Y4PoTe3 (Pm-3m) was studied in PET-MAD-S 1.6 (machine-learned potential), where its volume equals 29.8 Å3/atom.